Calculated properties

cubic AuLi (P213, no. 198) / r²SCAN+SOC / density of states within about 0.2 eV of the Fermi level: 0.235 states/eV per atom
orthorhombic Au2CdSiS4 (Pmn21, no. 31) / PET-MAD-S 1.6 (machine-learned potential) / volume: 22 Å³/atom
SnSi5 (Imm2) / PET-OMAD-S (machine-learned potential) / elastic Debye temperature: 412.6 K
BeLiAgGeS4 (I-4) / r2SCAN meta-GGA (remark: doubtful) / hole mass (harmonic mean over directions): 0.935 m_e
tetragonal MgAl2GeN4 (I-42m, no. 121) / r2SCAN meta-GGA / static dielectric constant: 8
tetragonal YLu5Ru4In2 (I4/mmm, no. 139) / r²SCAN+SOC / volume: 21 Å³/atom
trigonal Ti3C2N (P-3m1, no. 164), +2.4% axial strain along [1-100] at fixed cross-section / DFT (PBEsol) / lowest optical phonon at the zone centre (negative if imaginary): 178.3 cm⁻¹
trigonal ordered Ga0.25Al0.75As0.75Sb0.25 (P3m1, no. 156), -1.2% isotropic strain within the (0001) plane / DFT (PBEsol) / energy relative to the unstrained cell: 3.251 meV/atom / mean in-plane stress, positive in tension: -1.817 GPa
orthorhombic Ti2TaMo3 (Cmmm, no. 65) / DFT-LDA / formation energy: -0.1 eV/atom
orthorhombic YSc2InN4 (Cmmm, no. 65), +1% isotropic strain within the (001) plane / DFT (PBEsol) (remark: without LO-TO splitting) / highest zone-center phonon: 613 cm-1
cubic MgTiAuZn (F-43m, no. 216) / DFT (PBEsol) / volume: 16 Å³/atom
trigonal HfSn2S3Se3 (P3m1, no. 156) / r²SCAN+D3(BJ) / lattice constant a: 3.724 Å / lattice constant c: 18.24 Å / density: 5.677 g/cm³ / mean distance to the nearest neighbour: 2.611 Å
cubic FeVF6 (Fm-3m, no. 225) / PBEsol+SOC (remark: not the ground state; doubtful: the cells may be in different spin or electronic states, so their differences needn't come from the stated change) / magnetic moment: 0.8 μB/atom
TiSn3SSe7 (P3m1) / HSEsol / calculated band gap: 0.7 eV
Heusler LiPd2Si / MACE-MPA-0 (machine-learned potential) / lowest optical phonon at the zone centre (negative if imaginary): 129.3 cm⁻¹
rhombohedral B2PSb (R3m, no. 160), at p = 8 GPa / DFT (PBEsol) / calculated smallest direct gap: 1.730 eV